MgCdSn2P2As2 in P1; HSE06; formation energy: -0.29 eV per atom
Nb8AlGaGe2 in P422; PBEsol; formation energy: -0.35 eV per atom
Zr6AgGa in Pm-3; TM; formation energy: -0.19 eV per atom
Mg2AgInSe4 in Cm; WC; formation energy: -0.79 eV per atom
CdNbPt2 in P4/mmm; PET-OMAD-S (machine-learned potential); formation energy: -0.52 eV per atom
CdSbP in C2; PBEsol; formation energy: 0.00 eV per atom
Ba4Au2AsP in P2/m; HSE06; formation energy: -0.99 eV per atom
V3Cr5 in P4/mmm; LAK (remark: doubtful: it includes the strain energy of another functional's geometry); formation energy: 0.30 eV per atom
Zn8SeTe7 in P3m1; PBEsol; formation energy: -0.42 eV per atom
YZrZnCd in I4/mmm; HSE06; formation energy: -0.24 eV per atom
alpha-NaS; PET-MAD-S 1.6 (machine-learned potential); formation energy: -1.03 eV per atom; vs lab value: formation enthalpy = -48.1 kcal/mol (298 K)
SrAuAg in P-6m2; RPA@r2SCAN; formation energy: -0.48 eV per atom